Computed values

orthorhombic Pb3O4 (110)/cubic Cs2PtCl6 (111) interface
functional: r2SCAN+rVV10
work of separation (WoS): 0.354 J m⁻²
shortest nearest-neighbor distance across the interface: 3.11 Å
dipole potential step across the interface: 0.0619 eV

cubic Pt (111)/tetragonal TiAlN2 (110) [rock salt (100)] interface, fit 4
functional: r2SCAN+rVV10
work of separation (WoS): 3.32 J m⁻²
shortest nearest-neighbor distance across the interface: 2.39 Å
contact potential difference: 3.29 eV

Cmce KO(010) on Fm-3m CaSe(100)
functional: r2SCAN+rVV10
work of separation (WoS): 0.491 J m⁻²
shortest nearest-neighbor distance across the interface: 2.32 Å
dipole potential step across the interface: -2.86 eV

cubic Na2Se (110)/monoclinic TiS3 (001) interface
functional: r2SCAN+rVV10
work of separation (WoS): 0.309 J m⁻²
shortest nearest-neighbor distance across the interface: 3.00 Å
dipole potential step across the interface: -0.416 eV